First-principles data

Q: What does r²SCAN+rVV10 give for orthorhombic La₂GeTe (space group Pmmn, No. 59)?
A: The colour CIELAB (L*) is 65, the colour CIELAB (a*) is 0.00, the colour CIELAB (b*) is -1 and the colour CIELAB (C*) is 1.

Task: estimate the r2SCAN result for tetragonal Mg₅Pd₄Zn (space group P4/mmm, No. 123).
Answer: colour CIELAB (L*) 87, colour CIELAB (a*) 2, colour CIELAB (b*) 2 and colour CIELAB (C*) 3

Q: What does r2SCAN give for cubic FeRuRhGa (space group F4̄3m, No. 216)?
A: The colour CIELAB (L*) is 80, the colour CIELAB (a*) is 1, the colour CIELAB (b*) is -5 and the colour CIELAB (C*) is 5.

Q: What does r2SCAN give for hexagonal V₄ZnGaC₂ (space group P6̄m2, No. 187)?
A: The colour CIELAB (L*) is 77, the colour CIELAB (a*) is -3, the colour CIELAB (b*) is 1 and the colour CIELAB (C*) is 3.

Q: What does r2SCAN give for hexagonal Sc₃PtIn₃Sn₂ (space group P6̄2m, No. 189)?
A: The colour CIELAB (L*) is 75, the colour CIELAB (a*) is 4, the colour CIELAB (b*) is -6 and the colour CIELAB (C*) is 7.

Q: What does r2SCAN give for tetragonal SrMgPdSn₂ (space group P4/nmm, No. 129)?
A: The colour CIELAB (L*) is 73, the colour CIELAB (a*) is -4, the colour CIELAB (b*) is 2 and the colour CIELAB (C*) is 4.

Q: What does r2SCAN give for tetragonal TiPd₂Cu (space group I4/mmm, No. 139)?
A: The colour CIELAB (L*) is 79, the colour CIELAB (a*) is 0.00, the colour CIELAB (b*) is 2 and the colour CIELAB (C*) is 2.

Task: estimate the r2SCAN result for tetragonal Ti₃InAl₂ (space group P4/mmm, No. 123).
Answer: colour CIELAB (L*) 75, colour CIELAB (a*) 0.00, colour CIELAB (b*) 1 and colour CIELAB (C*) 1

Q: What does r2SCAN give for orthorhombic CaAl₃ (space group Pmmn, No. 59)?
A: The colour CIELAB (L*) is 85, the colour CIELAB (a*) is -1, the colour CIELAB (b*) is -3 and the colour CIELAB (C*) is 3.

Q: What does r2SCAN give for cubic Sc₄PdIn₁₂ (space group Im3̄m, No. 229)?
A: The colour CIELAB (L*) is 83, the colour CIELAB (a*) is 0.00, the colour CIELAB (b*) is 3 and the colour CIELAB (C*) is 3.

Q: What does r2SCAN give for filled skutterudite CaFe₄P₁₂?
A: The colour CIELAB (L*) is 72, the colour CIELAB (a*) is -2, the colour CIELAB (b*) is -3 and the colour CIELAB (C*) is 4.

Task: estimate the r2SCAN result for tetragonal MgIr₂Ge₂ (space group P4/nmm, No. 129).
Answer: colour CIELAB (L*) 78, colour CIELAB (a*) 0.00, colour CIELAB (b*) -1 and colour CIELAB (C*) 1